First-principles data

When triclinic Al5O6(AsO4) in P1, No. 1 is calculated with G0W0 with spin-orbit coupling, the computed band gap E_g is 6.9 eV.
We ran HSE06 with spin-orbit coupling on Cs2CaSnBr6 in P21/c and found that its computed band gap E_g is 1.9 eV.
We ran r²SCAN+rVV10 on triclinic Ag3SF in P-1, No. 2 and found that its computed band gap E_g is 0.2 eV.
We ran r²SCAN on tetragonal RhPtGe4 in P4/mmm, No. 123 and found that its computed band gap E_g is 0.0 eV.
When NaTi7V7O24(SO4) in P1 is calculated with HSE, the computed band gap E_g is 2.6 eV.
We ran GW (G0W0@r²SCAN) on triclinic BeSi4O9 in P-1, No. 2 (start: r²SCAN) and found that its computed band gap E_g is 9.5 eV.
When monoclinic BaGe4O9 in C2, No. 5 is calculated with r²SCAN, the computed band gap E_g is 3.7 eV.
We ran r²SCAN0 on monoclinic Ba31YO31N in C2/m, No. 12 and found that its computed band gap E_g is 2.7 eV.